First-principles data

Cs2LiAgBr2Cl2 [Pmm2] / PET-OMat-S (machine-learned potential) / E_f -1.59 eV atom⁻¹
Pd4In [Imma] / HSE06 (remark: doubtful: it includes the strain energy of another functional's geometry) / E_f -0.46 eV atom⁻¹
ordered AuAl0.25Ga0.75O2 [P1] / PBEsol / E_f -1.13 eV atom⁻¹
Sn3CoNi12 [P4/mmm] / PBEsol / E_f -0.15 eV atom⁻¹
MnFe3B4 [C2/m] / MACE-MPA-0 (machine-learned potential) / E_f -0.43 eV atom⁻¹
WTa2S2Se4 [Cm] / PET-OMAD-S (machine-learned potential) (remark: doubtful: it includes the strain energy of another functional's geometry) / E_f -0.86 eV atom⁻¹
CdTeSe2 [C2/m] / rev-vdW-DF2 / E_f -0.22 eV atom⁻¹
ScV2B6 [P6_3/mmc] / LAK (remark: doubtful: it includes the strain energy of another functional's geometry) / E_f -0.80 eV atom⁻¹
SrCa2Tl4O9 [R32] / MACE-MPA-0+D3(BJ) (machine-learned potential) / E_f -1.67 eV atom⁻¹
RhCo2Ni2Al5 [P4/mmm] / TM (remark: doubtful: the cell isn't fully relaxed) / E_f -0.71 eV atom⁻¹
Sr3Ca3Pb10 [C2] / r2SCAN / E_f -0.54 eV atom⁻¹
ScSeS [P-1] / HSE06 / E_f -1.69 eV atom⁻¹
CaMg2CdSe4 [Fmmm] / MACE-MPA-0 (machine-learned potential) / E_f -1.21 eV atom⁻¹
Co4Ag3 [I4/mmm] / HSE06 (remark: doubtful: it includes the strain energy of another functional's geometry) / E_f 0.18 eV atom⁻¹
Zr4Li [C2/m] / PET-OMat-S (machine-learned potential) / E_f 0.12 eV atom⁻¹
Ag4CuCl5 [R3m] / TPSS (remark: doubtful: it includes the strain energy of another functional's geometry) / E_f -0.33 eV atom⁻¹
TaV2C2 [R-3m] / PBEsol / E_f -0.57 eV atom⁻¹
PtTlSe [C2/m] / PET-OMat-S (machine-learned potential) / E_f -0.35 eV atom⁻¹
hexagonal PdTe / MS2 / E_f -0.41 eV atom⁻¹ [experiment: formation enthalpy = -39 kJ/mol (298 K)]
Sc3O [P6_3/mcm] / TM / E_f -1.53 eV atom⁻¹
HfRhPtZn [I-4m2] / LDA (remark: doubtful: it includes the strain energy of another functional's geometry) / E_f -0.89 eV atom⁻¹
Ag3In4 [C2/m] / TM / E_f 0.06 eV atom⁻¹
ordered GaP0.4As0.2Sb0.4 [R3m] / GAM (remark: doubtful: it includes the strain energy of another functional's geometry) / E_f -0.17 eV atom⁻¹
AgCu3Bi3 [I4mm] / AM05 (remark: doubtful: it includes the strain energy of another functional's geometry) / E_f 0.18 eV atom⁻¹
In2Ga2GeO8 [C2/m] / PBEsol+D3(BJ) (remark: doubtful: it includes the strain energy of another functional's geometry) / E_f -1.75 eV atom⁻¹
SrTlO6I [P312] / MS2 (remark: doubtful: it includes the strain energy of another functional's geometry) / E_f -1.05 eV atom⁻¹
ordered Ba0.75Sr0.25O [Cmmm] / HSE06 / E_f -2.59 eV atom⁻¹
LuInPbCl6 [P312] / HSE06 / E_f -1.69 eV atom⁻¹
ZnCrSi4O10 [P4/ncc] / PBEsol / E_f -2.43 eV atom⁻¹
V2PdCuS4 [P312] / PBEsol / E_f -0.78 eV atom⁻¹
Ti5As3 [P6_3/mcm] / r2SCAN / E_f -0.97 eV atom⁻¹
Ga3PBiSb [P3m1] / LDA / E_f -0.10 eV atom⁻¹